1. Al in #225, Ti-F complex (substitutional Ti and off-center substitutional F on two Al sites), 108-site supercell, 4.97 Å apart, on lattice sites 3.99 Å apart, sharing no host neighbours, F beside 3 Al: DFT-r2SCAN (remark: this method missed its lab check on indium's pairs in Cu and Ag; may include binding to the vacancy beside F; the interaction reaches far, so further shells and periodic images may matter; may not be converged with the k-mesh) binding energy (positive if they attract) 0.094 eV
2. one Ta atom on suspended single-layer 1H-WSe₂ with two adjacent Se2 double vacancies, each an empty column: rev-vdW-DF2 on r2SCAN+rVV10 geometries (remark: the same calculation in r2SCAN+rVV10 missed its lab check) binding energy (at its deepest site, against the free atom, positive if bound) 7.03 eV, energy relative to the free atom (at the transition state for passing through) -5.76 eV, energy relative to an adatom on the pristine sheet (at its deepest site) -5.21 eV, energy relative to an adatom on the pristine sheet (at the transition state for passing through) -3.94 eV
3. Mo in #229, interstitial-interstitial H–N complex, 108-site supercell: PBEsol on rescaled r2SCAN geometries (remark: not checked against measurements; the interaction reaches far, so further shells and periodic images may matter) binding energy (of the most stable configuration found, positive if they attract) 0.099 eV
4. isolated Mn atom on substrate-free 1T-HfSe₂ single layer with a cross-layer Se vacancy pair on nearest-neighbour top and bottom sites: rev-vdW-DF2 on r2SCAN+rVV10 geometries (remark: the same calculation in r2SCAN+rVV10 missed its lab check; the empty opening is metastable) binding energy (at its deepest site, against the free atom, positive if bound) 2.87 eV, energy relative to an adatom on the pristine sheet (at its deepest site) -0.57 eV